First-principles data

FeRuAl2 in P4/mmm by r2SCAN meta-GGA → resistivity times mean free path along worst axis 23.5 ×10⁻¹⁶ Ω m²
AuSb₂Sr₂ in C2/m, no. 12 by r2SCAN+rVV10 → states at Fermi level with spin-orbit coupling 0.07 per eV per atom